Formula  Symmetry  Method  Remark  ΔEf [eV atom⁻¹]
MgPb2Zn2S5  R3m  PBEsol  -  -0.69
Zr2NbAu  P4/mmm  PBEsol  -  -0.31
HfTaAl2  Cmmm  SCAN  -  -0.32
BaCaCuGa  R3m  PBEsol  -  -0.24
Y2GaTe  R-3m  optB88-vdW  -  -1.04
Nb3TaMo4  P4/mmm  MACE-MPA-0 (machine-learned potential)  -  -0.14
Cd2MnTe3  P63mc  LDA  not the ground state; doubtful: it includes the strain energy of another functional's geometry  -0.06
Ti2GeSi2  Immm  LDA  -  -0.56
In2Ga2NSb3  P3m1  LDA  -  0.09
LuTaO4  I41/a  PBEsol  -  -3.30
Sc3HfSb2C2  P3m1  LAK  -  -0.76
Fr2CaCl4  I4/mmm  r2SCAN  -  -2.49
InAl7As5P3  R3m  r2SCAN  -  -0.62
VNb3  Fm-3m  MACE-MPA-0 (machine-learned potential)  -  0.04
MoIr4Al3  P4/mmm  vdW-DF-cx  doubtful: it includes the strain energy of another functional's geometry  -0.61
BaSb2B2O7  R32  OFR2  doubtful: it includes the strain energy of another functional's geometry  -2.15
Zn3Sn3Sb4P2  Cm  PBEsol  doubtful: it relaxed to a cell whose proportions differ from the given one's by over 8%  -0.02
BaSrTiSe4  P21/m  r²SCAN+SOC  -  -1.93
BaLuAgSe3  Cmcm  PET-OMAD-S (machine-learned potential)  -  -1.44
BaGa2Se4  I4/m  r2SCAN  -  -1.21
HgZnSn2Sb4  I-4  r²SCAN+D3(BJ)-ATM  -  -0.03
La3Y3Zn3AlIn2  Imm2  MACE-MPA-0 (machine-learned potential)  -  -0.40
InGa4As5  Imm2  PET-OMat-S (machine-learned potential)  -  -0.30
InAlSb2  Pmmn  HSE06  doubtful: it relaxed to a cell whose proportions differ from the given one's by over 8%  0.02